Calculations on montroydite (mercury(II) oxide) (Pnma, No. 62) (+2.25% shear, axes [001] and [100]) with r2SCAN+D3(BJ) yield a hole eff. mass (directional harmonic avg.) of 1.260 m_0, a strain energy of 0.313 meV per atom and a stress in shear of 0.268 GPa.

With WC, we obtain for Cd3SeTe2 (Imm2) (+0.75% biaxial strain in the (010) plane) a hole eff. mass (directional harmonic avg.) of 0.144 m_0, a strain energy of 0.778 meV per atom and an average of the two in-plane principal stresses (tension taken as positive) of 0.507 GPa.

With mBJ, we obtain for moganite (silicon dioxide) ([001] axis strained uniaxially by +1%) a hole eff. mass (directional harmonic avg.) of 3.903 m_0.

Calculations on Sc2Ga2AlN5 (C2/m, No. 12) (with the lattice vectors of Sc2In2AlN5) with mBJ yield a hole eff. mass (directional harmonic avg.) of 0.596 m_0.

With DFT (PBE), we obtain for BST50 (Pm, No. 6) (remark: doubtful) a hole eff. mass (directional harmonic avg.) of 1.181 m_0.

Calculations on Sc4AlN5 (I4/mmm, No. 139) with r2SCAN meta-GGA yield a hole eff. mass (directional harmonic avg.) of 0.353 m_0.

With r2SCAN+rVV10, we obtain for Sn2HfSiO8 (P2, No. 3) (with the lattice vectors of Sn2GeSiO8) a hole eff. mass (directional harmonic avg.) of 2.090 m_0.

With revPBE, we obtain for SiSe2 (I-42d) (on the lattice of SiS2) a hole eff. mass (directional harmonic avg.) of 0.476 m_0.

Calculations on MgCdSn2O4 (Pm, No. 6) with mBJ yield a hole eff. mass (directional harmonic avg.) of 1.722 m_0.

With DFT (PBE), we obtain for BaAl2ZrO6 (R32, No. 155) (under 4.5 GPa pressure) a hole eff. mass (directional harmonic avg.) of 1.043 m_0.

Calculations on Ba2TiSnO6 (P4/mmm, No. 123) (under 3 GPa pressure) with DFT (PBE) (remark: doubtful) yield a hole eff. mass (directional harmonic avg.) of 1.193 m_0.

With DFT (PBE), we obtain for calcium metatantalate (P42/mnm, No. 136) a hole eff. mass (directional harmonic avg.) of 2.466 m_0.

With WC, we obtain for 3C-silicon carbide ([001] axis strained uniaxially by -2.4%) a hole eff. mass (directional harmonic avg.) of 0.516 m_0, a strain energy of 6.155 meV per atom and an applied uniaxial stress (σ > 0 for tension) of -7.318 GPa. Experiment gives unstrained SiC (3C, F-43m) a hole mass of 0.45 m_e.

Calculations on HfZr3O8 (P2, No. 3) with DFT (PBEsol) (remark: doubtful) yield a hole eff. mass (directional harmonic avg.) of 2.656 m_0.

Calculations on Ga2TeSe (P-6m2, No. 187) ([11-20] axis strained uniaxially by -1.6%) with PBE+D3(BJ) yield a hole eff. mass (directional harmonic avg.) of 0.117 m_0, a strain energy of 1.796 meV per atom and an applied uniaxial stress (σ > 0 for tension) of -1.250 GPa.

Calculations on T2-MgAl2C2 ((11-20) biaxial strain, ε = -1.6%) with DFT (PBEsol) (remark: doubtful) yield a hole eff. mass (directional harmonic avg.) of 0.626 m_0.